Computed values

Q: What does r²SCAN+rVV10 give for tetragonal YOBr [No. 129] (fixed SbOBr cell)?
A: The hole conductivity effective mass (directional harmonic mean) is 1.051 mₑ.

Q: What does GW (G0W0@HSE06) give for trigonal Ga2Al4As5P [No. 156]?
A: The theoretical band gap E_g is 2.2 eV.

Task: estimate the GAM result for Ga2Al4P3As3 [P3m1].
Answer: K_0 70 GPa

Task: estimate the HSE12 result for Zr4AsSe5 [C2/m] (+2.4% biaxial strain in the (001) plane).
Answer: theoretical band gap E_g 0.0 eV

Q: What does PBEsol give for hexagonal LuSeH [No. 187]?
A: The E_form is -1.4 eV per atom.

Q: What does rev-vdW-DF2 give for rhombohedral Ti3NbC2N2 [No. 160]?
A: The electronic density of states near the Fermi level (within about 0.2 eV) is 0.380 states/eV per atom.

Task: estimate the r2SCAN result for rhombohedral ScZr2Rh4Zn [No. 166] (biaxial ε_∥ = +3%, (11-20) plane).
Answer: volume 17 Å³/atom

Task: estimate the PET-OMat-S (machine-learned potential) result for tetragonal Y2Mn3RuSi4 [No. 115].
Answer: polycrystalline shear modulus in the Voigt-Reuss-Hill approximation 74.26 GPa, modulus of elasticity (Hill average) 187.4 GPa, C11 205.5 GPa, C12 96.36 GPa, C13 90.65 GPa and C33 212.6 GPa

Q: What does HSE06 give for cubic Pb2RuBiO6 [No. 225]?
A: The theoretical band gap E_g is 0.8 eV.

Q: What does r²SCAN+D3(BJ) give for ZrICl [P-1]?
A: The hole conductivity effective mass (directional harmonic mean) is 1.034 mₑ and the energy relative to the ordered C2/m structure is 14.86 meV per atom.

Task: estimate the WC result for rhombohedral Au5Ge [No. 155].
Answer: electronic density of states near the Fermi level (within about 0.2 eV) 0.285 states/eV per atom

Q: What does MACE-MPA-0 (machine-learned potential) give for TaRuCoNi [Pmmm]?
A: The E_form is -0.3 eV per atom.